{"compound": "Sc7In24GaS48", "space_group": "R3", "method": "r2SCANh", "magnetic moment [μB/atom]": 0.0}
{"compound": "Ti2GeO6", "space_group": "P-31m", "system": "neutral O vacancy defect", "method": "r2SCAN", "total magnetic moment change ΔM upon vacancy formation [μ_B]": 0.00}
{"compound": "wurtzite MgS", "space_group": "P63mc", "method": "r2SCAN+rVV10", "calculated band gap Eg [eV]": 4.1}
{"compound": "TiV2O4", "space_group": "P-1", "system": "neutral V vacancy", "method": "r2SCAN+U", "total magnetic moment change ΔM upon vacancy formation [μ_B]": 1}
{"compound": "Ag2CuPTe4", "space_group": "I-4", "system": "(114) facet", "method": "r2SCAN+rVV10", "surface formation energy [J/m^2]": 0.4}
{"compound": "CaRhSn2", "space_group": "Cmcm", "system": "(010) facet", "method": "r2SCAN", "work function Φ [eV]": 3.0}
{"compound": "TiPtSi", "space_group": "Pnma", "system": "(112) facet", "method": "r2SCAN+rVV10", "surface formation energy [J/m^2]": 2.3}
{"compound": "CsCl-type PdAl", "system": "(211) facet", "method": "r2SCAN", "surface formation energy [J/m^2]": 1.5}
{"compound": "gamma-iron", "system": "(111) facet", "method": "r2SCAN", "work function Φ [eV]": 4.8, "observed": "Fe (γ, Fm-3m): work function = 4.68 eV (photoelectric)"}
{"compound": "Pd3Ag2S", "space_group": "P4132", "method": "r2SCAN", "atomic volume [Å3/atom]": 16}
{"compound": "LiBa16Ag7Sc8O32", "space_group": "I4/mmm", "method": "HSE06", "calculated Eg (with SOC) [eV]": 3.17}
{"compound": "Bi3SbSe6", "space_group": "P21/m", "system": "(10-1) surface", "method": "r2SCAN+rVV10", "surface formation energy [J/m^2]": 0.3}